According to r²SCAN, AsBMgO5 (space group P3_121) has a computed band gap E_g of 3.4 eV.
At the HSE12s level, Ba2Mg2Sb3 (space group C2/m) shows a computed band gap E_g of 0.7 eV.